Simulation summary

With EAM (force field), we obtain for MgPd3 (Pmmn) a V/N of 16.2 Å^3/atom.